{"compound": "MgZn4O5", "space_group": "Cmc21", "method": "DFT (r2SCAN)", "electron density-of-states effective mass [m₀]": 0.25, "density of states effective mass of holes mdh [m₀]": 3.14, "closest approach in energy of the next band to the lowest conduction band in the vicinity of the CBM [eV]": 3.34, "smallest principal value of the conduction-band effective mass tensor [m₀]": 0.25, "heaviest principal electron mass [m₀]": 0.26, "splitting between the spin-up and spin-down conduction band minima [eV]": 0.00}
{"compound": "rutile-type CaBr2", "space_group": "P42/mnm", "method": "a calculation of effective masses (r2SCAN on HSE06's structure, without spin-orbit coupling)", "electron density-of-states effective mass [m₀]": 0.91, "density of states effective mass of holes mdh [m₀]": 1.80, "average hole effective mass [m₀]": 1.87, "closest approach in energy of the next band to the lowest conduction band in the vicinity of the CBM [eV]": 0.20, "smallest principal value of the conduction-band effective mass tensor [m₀]": 0.56, "heaviest principal electron mass [m₀]": 1.27}